Calculated properties

According to r2SCAN, FePd$_3$Pt$_4$ in I4/mmm has an unscreened free-electron (Drude) plasma energy of 5.42 eV, a smallest principal value of unscreened ħω_p of 4.23 eV, a Q$_{LSP}$ (−ε′/ε″) at 633 nm of 0.71, a solar absorptance of an opaque sample of 25 %, a daylight transmission at 10 nm thickness of 17 % and a spectral width of the hyperbolic regime of 0.00 eV. At the r2SCAN level, CrFeIr$_2$ in Pmmm shows an unscreened free-electron (Drude) plasma energy of 4.21 eV, a smallest principal value of unscreened ħω_p of 4.09 eV, a Q$_{LSP}$ (−ε′/ε″) at 633 nm of 0.07, a solar absorptance of an opaque sample of 34 %, a daylight transmission at 10 nm thickness of 10 % and a spectral width of the hyperbolic regime of 0.00 eV. According to r2SCAN, AlGaSc$_6$ in P4/mmm has an unscreened free-electron (Drude) plasma energy of 2.84 eV, a ħω of the lowest plasmon of 13.52 eV, a Q$_{LSP}$ (−ε′/ε″) at 633 nm of 0.34, a solar absorptance of an opaque sample of 43 %, a daylight transmission at 10 nm thickness of 35 % and a spectral width of the hyperbolic regime of 0.00 eV. According to r2SCAN, Sr2RhAuAl4 in Amm2 has an unscreened free-electron (Drude) plasma energy of 3.85 eV, a smallest principal value of unscreened ħω_p of 3.17 eV, a ħω of the lowest plasmon of 12.70 eV, a Q$_{LSP}$ (−ε′/ε″) at 633 nm of 0.51, a solar absorptance of an opaque sample of 42 % and a daylight transmission at 10 nm thickness of 45 %. At the r2SCAN level, YMg2Si2 in P4/mmm shows an unscreened free-electron (Drude) plasma energy of 4.22 eV, a smallest principal value of unscreened ħω_p of 3.22 eV, a ħω of the lowest plasmon of 14.58 eV, a solar absorptance of an opaque sample of 47 %, a daylight transmission at 10 nm thickness of 23 % and a spectral width of the hyperbolic regime of 0.00 eV. According to r2SCAN, Ni$_3$TaZn$_2$ in P4/mmm has an unscreened free-electron (Drude) plasma energy of 5.28 eV, a smallest principal value of unscreened ħω_p of 5.02 eV, a ħω of the lowest plasmon of 14.55 eV, a Q$_{LSP}$ (−ε′/ε″) at 633 nm of 0.47, a solar absorptance of an opaque sample of 37 % and a daylight transmission at 10 nm thickness of 30 %. According to r2SCAN, Mg$_2$ZnZr in P4mm has an unscreened free-electron (Drude) plasma energy of 4.41 eV, a smallest principal value of unscreened ħω_p of 2.72 eV, a ħω of the lowest plasmon of 13.31 eV, a solar absorptance of an opaque sample of 38 %, a daylight transmission at 10 nm thickness of 16 % and a spectral width of the hyperbolic regime of 0.00 eV. At the r2SCAN level, AgAlMg$_2$ in Amm2 shows an unscreened free-electron (Drude) plasma energy of 6.60 eV, a smallest principal value of unscreened ħω_p of 5.46 eV, a ħω of the lowest plasmon of 11.20 eV, a Q$_{LSP}$ (−ε′/ε″) at 633 nm of 0.84, a solar absorptance of an opaque sample of 23 % and a daylight transmission at 10 nm thickness of 15 %. At the r2SCAN level, antiperovskite Mn3AgN in Pm-3m shows an unscreened free-electron (Drude) plasma energy of 2.72 eV, a ħω of the lowest plasmon of 12.15 eV, a solar absorptance of an opaque sample of 55 %, a daylight transmission at 10 nm thickness of 28 % and an average interband ε₂ between 800 and 2500 nm of 15. According to r2SCAN, AuNi$_2$RhSc$_4$ in R$\bar{3}$m has an unscreened free-electron (Drude) plasma energy of 5.53 eV, a smallest principal value of unscreened ħω_p of 5.39 eV, a ħω of the lowest plasmon of 12.58 eV, a Q$_{LSP}$ (−ε′/ε″) at 633 nm of 0.35, a solar absorptance of an opaque sample of 39 % and a daylight transmission at 10 nm thickness of 49 %. According to r2SCAN, Fe$_5$Mo in F$\bar{4}$3m has an unscreened free-electron (Drude) plasma energy of 3.30 eV, a ħω of the lowest plasmon of 9.76 eV, a Q$_{LSP}$ (−ε′/ε″) at 633 nm of 0.05, a solar absorptance of an opaque sample of 39 %, a daylight transmission at 10 nm thickness of 17 % and an average interband ε₂ between 800 and 2500 nm of 45. According to r2SCAN, Zr2TaC3 in I4/mmm has an unscreened free-electron (Drude) plasma energy of 5.46 eV, a smallest principal value of unscreened ħω_p of 5.39 eV, a ħω of the lowest plasmon of 16.95 eV, a solar absorptance of an opaque sample of 52 %, a daylight transmission at 10 nm thickness of 39 % and a spectral width of the hyperbolic regime of 0.00 eV. At the r2SCAN level, Pd6PtBi2 in C2/m shows an unscreened free-electron (Drude) plasma energy of 3.92 eV, a smallest principal value of unscreened ħω_p of 3.46 eV, a Q$_{LSP}$ (−ε′/ε″) at 633 nm of 0.30, a solar absorptance of an opaque sample of 36 %, a daylight transmission at 10 nm thickness of 23 % and a spectral width of the hyperbolic regime of 0.00 eV. At the r2SCAN level, CaGa$_5$Ir$_2$ in Immm shows an unscreened free-electron (Drude) plasma energy of 4.58 eV, a smallest principal value of unscreened ħω_p of 3.98 eV, a ħω of the lowest plasmon of 14.81 eV, a Q$_{LSP}$ (−ε′/ε″) at 633 nm of 0.10, a solar absorptance of an opaque sample of 40 % and a daylight transmission at 10 nm thickness of 26 %. According to r2SCAN, Y6PSe2S3 in C2/m has an unscreened free-electron (Drude) plasma energy of 3.97 eV, a smallest principal value of unscreened ħω_p of 3.68 eV, a ħω of the lowest plasmon of 2.49 eV, a width of the transparency window above the plasmon of 0.00 eV, a Q$_{LSP}$ (−ε′/ε″) at 633 nm of 1.9 and a solar absorptance of an opaque sample of 36 %. At the r2SCAN level, Cu8Au2Si in C2/m shows an unscreened free-electron (Drude) plasma energy of 6.85 eV, a smallest principal value of unscreened ħω_p of 6.61 eV, a Q$_{LSP}$ (−ε′/ε″) at 633 nm of 1.4, a solar absorptance of an opaque sample of 23 %, a daylight transmission at 10 nm thickness of 38 % and a spectral width of the hyperbolic regime of 0.00 eV.